- tetragonal ordered Sc0.75In0.25N [I4/mmm]: r2SCAN softest optical mode frequency at q = 0 (negative if unstable) 175.4 cm-1, direction-averaged lattice contribution to the thermal conductivity at room temperature 18.25 W/(m K), phonon thermal conductivity perpendicular to the c-axis at room temperature 19.14 W/(m K), c-axis κ_lat at room temperature 16.47 W/(m K), mean phonon thermal conductivity κ_ph at room temperature, excluding phonon-isotope scattering 18.27 W/(m K)
- orthorhombic Be2PN3 [Cmc2_1], 10 GPa: PBEsol softest optical mode frequency at q = 0 (negative if unstable) 315.9 cm-1, average high-frequency dielectric constant 4.655, static refractive index n(0) averaged over directions 2.158
- TaNb3B4 [Cm]: PET-OMat-S (machine-learned potential) softest optical mode frequency at q = 0 (negative if unstable) 172.4 cm-1
- MgScAlS4 [Imma]: PBEsol softest optical mode frequency at q = 0 (negative if unstable) 97.79 cm-1
- delta′-dititanium nitride, biaxial ε_∥ = +2%, (001) plane: r2SCAN softest optical mode frequency at q = 0 (negative if unstable) 215.4 cm-1
- zinc-blende CdSe [F-43m], +1.5% uniaxial strain along [110]: PBEsol softest optical mode frequency at q = 0 (negative if unstable) 163.9 cm-1
- rhombohedral ordered In0.6Al0.4As0.6Sb0.4 [R3m]: PBEsol softest optical mode frequency at q = 0 (negative if unstable) 27.88 cm-1
- orthorhombic PdPtTa2 [Cmmm]: PET-OMat-S (machine-learned potential) softest optical mode frequency at q = 0 (negative if unstable) 61.05 cm-1
- rhombohedral TlRb2KCl6 [R-3]: r2SCAN softest optical mode frequency at q = 0 (negative if unstable) 39.41 cm-1, average high-frequency dielectric constant 2.653, static refractive index n(0) averaged over directions 1.629, birefringence (n_e − n_o) 0.018
- tetragonal lithium rhenate(VII) [I-4]: MACE-MPA-0 (machine-learned potential) (remark: doubtful) softest optical mode frequency at q = 0 (negative if unstable) 45.35 cm-1
- orthorhombic AlMnF5 [Immm], biaxial ε_∥ = +0.8%, (100) plane: CHGNet 0.3.0 (machine-learned potential) softest optical mode frequency at q = 0 (negative if unstable) -27.35 cm-1
- orthorhombic ordered Ga0.5Al0.5Se [Pnma]: PBEsol softest optical mode frequency at q = 0 (negative if unstable) 29.20 cm-1, average high-frequency dielectric constant 10.85, direction-averaged lattice contribution to the thermal conductivity at room temperature 1.454 W/(m K), mean phonon thermal conductivity κ_ph at room temperature, excluding phonon-isotope scattering 1.463 W/(m K), static refractive index n(0) averaged over directions 3.294
- delafossite silver indium oxide [R-3m]: HSEsol softest optical mode frequency at q = 0 (negative if unstable) 84.36 cm-1
- RbIr2As2 [I4/mmm]: r2SCAN softest optical mode frequency at q = 0 (negative if unstable) 72.13 cm-1
- tetragonal In2CuAgTe4 [I-42m]: PBEsol softest optical mode frequency at q = 0 (negative if unstable) 36.70 cm-1, direction-averaged lattice contribution to the thermal conductivity at room temperature 4.123 W/(m K), phonon thermal conductivity perpendicular to the c-axis at room temperature 4.284 W/(m K), c-axis κ_lat at room temperature 3.800 W/(m K), mean phonon thermal conductivity κ_ph at room temperature, excluding phonon-isotope scattering 4.153 W/(m K)
- hexagonal zinc telluride [P6_422], under uniaxial strain of +2.25% in the [0001] direction: HSE06 softest optical mode frequency at q = 0 (negative if unstable) 50.26 cm-1
- orthorhombic gallium monoselenide [Pnnm]: r2SCAN softest optical mode frequency at q = 0 (negative if unstable) 52.95 cm-1, average high-frequency dielectric constant 7.540, static refractive index n(0) averaged over directions 2.746; vs experiment: GaSe (phase not stated): electronic permittivity 7 (single crystal, optical dielectric constant), refractive index 2.75 (single crystal, at 1547 nm)
- tetragonal SnLa2Se [P4/mmm]: MACE-MPA-0 (machine-learned potential) softest optical mode frequency at q = 0 (negative if unstable) 58.90 cm-1
- ilmenite zinc tin trioxide: rigid-ion Morse (force field) softest optical mode frequency at q = 0 (negative if unstable) 128.9 cm-1
- In4AlAs2P3 [Imm2]: PBEsol softest optical mode frequency at q = 0 (negative if unstable) 44.91 cm-1, direction-averaged lattice contribution to the thermal conductivity at room temperature 16.70 W/(m K), mean phonon thermal conductivity κ_ph at room temperature, excluding phonon-isotope scattering 16.74 W/(m K)
- tetragonal CuRh2Ge [P4/mmm]: PBEsol softest optical mode frequency at q = 0 (negative if unstable) 80.20 cm-1
- orthorhombic AlGa2BP4 [Amm2], under uniaxial strain of -3% in the [010] direction: r2SCAN+D4 softest optical mode frequency at q = 0 (negative if unstable) 85.03 cm-1
- tetragonal Cu2AgBr4 [I-4]: GFN1-xTB (tight binding) softest optical mode frequency at q = 0 (negative if unstable) 38.15 cm-1
- tetragonal Ga2AuLa3 [P4/mmm], biaxial ε_∥ = -2.25%, (001) plane: HSE06 softest optical mode frequency at q = 0 (negative if unstable) 48.42 cm-1